{"compound": "ordered InGa₀.₅Al₀.₅Se₃", "space_group": "Cm", "system": "sheet, N = 2 layers", "method": "PBE+D3(BJ)", "average nearest-neighbor distance [Å]": 2.497, "thickness excluding van der Waals radii [Å]": 9.595, "average layer-to-layer distance [Å]": 6.003}